DFT results

1. Y2BiSb [#123]: r²SCAN bulk modulus 61 GPa